Computed values

compound  symmetry  system  theory  remark  ⁹¹Zr anisotropic hyperfine coupling constant b (A∥ = a + 2b) [MHz]
ordered Hf$_{0.5}$Zr$_{0.5}$O$_2$  Pc  Ga$_{\mathrm{Hf}}$-H$_{\mathrm{i}}$ pair, polar orthorhombic phase, Hf and Zr in alternate (001) planes, charge +1, spin 1/2, about C1 symmetry, nucleus: Zr with 7 O at 2.04 to 2.28 Å, 2.14 Å from the atom with the most spin  DD-PBE0 on HSE06 geometries  a lower, rearranged state exists; the isotropic part lacks core polarization  -0.36
m-zirconia  -  La$_{\mathrm{Zr}}$-V$_{\mathrm{O}}$ pair, charge 0, spin 1/2, on the O site with 3 Zr at a mean 2.09 Å, about C1 symmetry, nucleus: Zr with 6 O at 2.03 to 2.28 Å, with the most spin  PBEsol on HSE06 geometries  hardly checked against measurements for such a metal; the orbital term is left out, and may be large; the isotropic part lacks core polarization  -14.8
zirconium silicate  I4$_1$/amd  La$_{\mathrm{Zr}}$-N$_{\mathrm{O}}$ pair, charge +1, spin 1/2, about C1 symmetry, nucleus: Zr with 7 O at 2.04 to 2.50 Å and 1 N at 2.26 Å, 2.26 Å from the atom with the most spin  HSE06 hybrid DFT  a lower, rearranged state exists; the isotropic part lacks core polarization  -2.53